DFT results

Pd2Sb (space group Cc), substitutional Ge on the Sb site (9-fold site), 1-in-12 replacement by MACE-MPA-0 (machine-learned potential) => substitution energy -0.11 eV
GaNiPdSc (space group F-43m), (110) face, 8.7 Å thick by HSE => theoretical band gap 0.00 eV
Ti2NbC, (100) film, about 10 Å thick (on the ordered crystal's own axes), with Al for the outermost Ti by GGA-PBEsol => density of states within about 0.2 eV of the Fermi level 0.695 states/eV per atom
AlCuMg2, (0001) film, film thickness ~13 Å, plane indexed on the ordered lattice by HSE => density of states within about 0.2 eV of the Fermi level 0.294 states/eV per atom
InPd2Zr3 (space group P4/mmm), neutral Pd-on-In antisite, 24 atoms per supercell, pure elements as reference by AM05 (remark: doubtful: it includes the strain energy of another functional's geometry) => formation energy 0.25 eV
O4Sn2Ti (space group P4_2/mbc) by GGA-PBEsol => formation energy -2.10 eV/atom
avogadrite (BF4K), (010) face, 8.2 Å thick by HSE => theoretical smallest direct gap 9.287 eV
Au4SnSr (space group F-43m), neutral Sn-on-Au antisite, 24 atoms/cell by r²SCAN => mean outward shift of the defect site's first shell of neighbours 0.011 Å, largest shift of a host atom 0.097 Å